GeS3Sc4 (I4/mmm, no. 139) was studied in SevenNet-0 (machine-learned potential), where its bulk modulus equals 85 GPa.